Computed values

Formula & System & Theory & Remark & Result \\
\hline
amorphous Ga-Zn oxide (Ga:Zn = 1:5) & O atom (neighbours Zn at 1.95 Å (which has 4 O), Zn at 1.97 Å (4 O), Zn at 1.97 Å (4 O), Zn at 2.00 Å (4 O)), defect-free, quenched sample 2 & r2SCAN & not checked against measurements; a learned potential made the glass & initial-state O 1s binding-energy shift (relative to its element's mean in the defect-free film) -0.26 eV \\
amorphous InGaZnO$_4$ quenched at 270 K/ps & O atom (bonded to 2 In and 2 Zn; 2.85 Å from the defect) at interstitial H (charge +1; as a hydroxyl; nearest metals Zn at 2.3 Å, In at 2.6 Å, Ga at 2.6 Å, Zn at 2.7 Å and In at 3.0 Å) & r2SCAN & not checked against measurements; a learned potential made the glass; without the cell's charged background, about 0.2 eV higher per unit of positive charge; with the core hole its sign may differ & initial-state O 1s binding-energy shift (relative to its element's mean in the defect-free film) -0.27 eV; initial-state O 1s binding-energy shift (relative to the same atom without the defect) 0.18 eV \\
amorphous phase of In-Ga-Zn-O with 3:1:1 cation stoichiometry & O atom (bonded to 2 In and 2 Ga; 2.84 Å from the defect) at an O vacancy holding one H (charge +1; as H on metal; the missing O was bonded to 3 In; nearest metals In at 2.1 Å, In at 2.1 Å, In at 2.1 Å, Ga at 3.5 Å and In at 3.8 Å) & r2SCAN & not checked against measurements; a learned potential made the glass; without the cell's charged background, about 0.2 eV higher per unit of positive charge; with the core hole its sign may differ & initial-state O 1s binding-energy shift (relative to its element's mean in the defect-free film) 0.39 eV; initial-state O 1s binding-energy shift (relative to the same atom without the defect) 0.03 eV \\
amorphous Ga$_2$O$_3$ (a-Ga$_2$O$_3$) & O atom (bonded to 3 Ga; 2.71 Å from the defect) at interstitial H (charge +1; as a hydroxyl; nearest metals Ga at 2.5 Å, Ga at 2.6 Å, Ga at 2.6 Å, Ga at 3.2 Å and Ga at 3.3 Å) & r2SCAN & not checked against measurements; a learned potential made the glass; without the cell's charged background, about 0.2 eV higher per unit of positive charge; with the core hole its sign may differ & initial-state O 1s binding-energy shift (relative to its element's mean in the defect-free film) 0.71 eV; initial-state O 1s binding-energy shift (relative to the same atom without the defect) 0.07 eV \\